First-principles data

HSE06+D3 predicts that stannane in C2/c (remark: without LO-TO splitting) has a highest Γ-point phonon frequency of 1955 cm⁻¹.

r2SCAN+rVV10 gives intermetallic MnGa in Cmcm (+3.6% shear deformation between [100] and [010]) a total magnetic moment per atom of 1.66 Bohr magnetons per atom.